According to PBE0-D3(BJ), gaseous TiHCl3 has a permanent dipole moment of 0.17 D, a HOMO eigenvalue of -9.65 eV, a calculated E_LUMO − E_HOMO of 6.21 eV, a vibrational zero-point energy of 27.7 kJ/mol, a standard molar entropy at 298 K of 336 J/(mol K) and an ω of the strongest IR band (harmonic) of 573 1/cm.
At the ωB97M-V without VV10//ωB97X-D3(BJ) level, gaseous SnMe2(OH)2 (name: dihydroxodimethyltin) shows a total dipole moment of 1.43 D.
According to scalar-relativistic r²SCAN, an isolated neutral S–Bi atom pair (for the lowest state found, signed by the polarity of the bismuth end) has a net electric dipole at a pair distance of 0.7 Å of 0.21 D, a net electric dipole at a pair distance of 0.8 Å of 1.43 D, a net electric dipole at a pair distance of 0.9 Å of 1.40 D, a net electric dipole at a pair distance of 1 Å of 0.92 D, a net electric dipole at a pair distance of 1.1 Å of 0.37 D and a net electric dipole at a pair distance of 1.2 Å of -0.10 D.
According to ωB97X-D3(BJ), gaseous IrH(acac)(OH)(CO) (acac: acetylacetonate) has a permanent dipole moment of 5.38 D.
According to PBE0-D3(BJ), gaseous TiF(OH)3 has a permanent dipole moment of 3.50 D, a HOMO eigenvalue of -9.60 eV, a calculated E_LUMO − E_HOMO of 8.08 eV, a vibrational zero-point energy of 107.5 kJ/mol, a standard molar entropy at 298 K of 358 J/(mol K) and an ω of the strongest IR band (harmonic) of 787 1/cm.
At the scalar-relativistic r²SCAN level, an isolated pair of neutral As and Pb atoms (lowest electronic state found, positive if the Pb end is positive) shows a net electric dipole at a pair distance of 0.35 Å of -2.72 D, a net electric dipole at a pair distance of 0.4 Å of -3.51 D, a net electric dipole at a pair distance of 0.45 Å of -0.43 D, a net electric dipole at a pair distance of 0.5 Å of 2.50 D, a net electric dipole at a pair distance of 0.6 Å of 0.87 D and a net electric dipole at a pair distance of 0.7 Å of 0.79 D.
According to PBE0-D3(BJ), gaseous Hf(MeCp)H3 has a permanent dipole moment of 2.35 D, a HOMO eigenvalue of -7.52 eV, a calculated E_LUMO − E_HOMO of 6.09 eV, a vibrational zero-point energy of 340.5 kJ/mol, a standard molar entropy at 298 K of 384 J/(mol K) and an ω of the strongest IR band (harmonic) of 1664 1/cm.
At the ωB97M-V without VV10//ωB97X-D3(BJ) level, gaseous PH2(SiH3) (name: (silyl)phosphine) shows a total dipole moment of 0.56 D.
At the PBE0-D3(BJ) level, gaseous Ge(iPr-amd)2 (iPr-amd: N,N'-diisopropylacetamidinato) shows a permanent dipole moment of 1.76 D, a HOMO eigenvalue of -5.42 eV, a calculated E_LUMO − E_HOMO of 5.15 eV, a vibrational zero-point energy of 1285.3 kJ/mol, a standard molar entropy at 298 K of 729 J/(mol K) and an ω of the strongest IR band (harmonic) of 1607 1/cm.
According to ωB97M-V without VV10//ωB97X-D3(BJ), gaseous Sb(OMe)2 (name: dimethoxoantimony) has a total dipole moment of 0.09 D.
At the ωB97M-V without VV10//ωB97X-D3(BJ) level, gaseous ZnPh (name: phenylzinc) shows a total dipole moment of 0.07 D.
According to ωB97M-V without VV10//ωB97X-D3(BJ), gaseous TaCl3(OiPr) (name: trichloro(isopropoxo)tantalum) has a total dipole moment of 4.07 D.
According to ωB97M-V without VV10//ωB97X-D3(BJ), gaseous ZrCl3(NCO) (name: trichloro(isocyanato)zirconium) has a total dipole moment of 0.26 D.
According to scalar-relativistic r²SCAN, an isolated neutral Ge–In atom pair (for the lowest state found, signed by the polarity of the indium end) has a net electric dipole at a pair distance of 1.4 Å of 0.57 D, a net electric dipole at a pair distance of 1.5 Å of 0.78 D, a net electric dipole at a pair distance of 1.6 Å of 0.98 D, a net electric dipole at a pair distance of 1.8 Å of 1.34 D, a net electric dipole at a pair distance of 2 Å of 0.58 D and a net electric dipole at a pair distance of 2.2 Å of 0.85 D.
At the ωB97X-D3(BJ) level, gaseous Ru(cymene)(tmm) (cymene: p-cymene, tmm: trimethylenemethane) shows a permanent dipole moment of 2.53 D.
At the PBE0-D3(BJ) level, gaseous HfCp(NEt2)3 shows a permanent dipole moment of 0.31 D, a HOMO eigenvalue of -5.51 eV, a calculated E_LUMO − E_HOMO of 5.26 eV, a vibrational zero-point energy of 1313.6 kJ/mol, a standard molar entropy at 298 K of 743 J/(mol K) and an ω of the strongest IR band (harmonic) of 3119 1/cm.
According to ωB97M-V without VV10//ωB97X-D3(BJ), gaseous As2 (name: diarsenic) has a total dipole moment of 0.00 D.
At the PBE0-D3(BJ) level, gaseous Co(acac)2 (acac: acetylacetonate) shows a permanent electric dipole moment of 0.01 D, an energy of the highest occupied molecular orbital (HOMO) of -6.49 eV, a calculated frontier orbital energy gap of 5.32 eV, an E_ZPE of 593.3 kJ/mol and a standard molar entropy at 298 K of 562 J/(mol K).
At the scalar-relativistic r²SCAN level, an isolated pair of neutral Ba and Ir atoms (lowest electronic state found, positive if the Ir end is positive) shows a net electric dipole at a pair distance of 0.9 Å of 0.90 D, a net electric dipole at a pair distance of 1 Å of -0.93 D, a net electric dipole at a pair distance of 1.1 Å of -2.63 D, a net electric dipole at a pair distance of 1.2 Å of -3.75 D, a net electric dipole at a pair distance of 1.3 Å of -4.35 D and a net electric dipole at a pair distance of 1.4 Å of -4.70 D.
At the ωB97M-V without VV10//ωB97X-D3(BJ) level, gaseous PCl2(OiPr) (name: dichloro(isopropoxy)phosphine) shows a total dipole moment of 2.30 D.
At the ωB97M-V without VV10//ωB97X-D3(BJ) level, gaseous NbO2Br (name: bromodioxoniobium) shows a total dipole moment of 4.02 D.
At the ωB97M-V without VV10//ωB97X-D3(BJ) level, gaseous PF2Cl (name: chlorodifluorophosphine) shows a total dipole moment of 0.96 D and an orientationally averaged static electronic polarizability of 6.04 Å^3.
At the ωB97M-V without VV10//ωB97X-D3(BJ) level, gaseous GeH2MeCl (name: chloro(methyl)germane) shows a total dipole moment of 2.51 D.
At the ωB97M-V without VV10//ωB97X-D3(BJ) level, gaseous Ni(dmap)2 (name: bis(1-dimethylamino-2-propoxo)nickel) shows a total dipole moment of 0.50 D.